{"compound": "SnAg2", "system": "(100) slab, about 7 Å thick, with Zr for the outermost Sn", "method": "HSE06", "calculated Eg [eV]": 0.00}
{"compound": "PbCsAs", "space_group": "R3m", "system": "(010) surface, 15.3 Å film", "method": "HSE06", "calculated Eg [eV]": 0.83}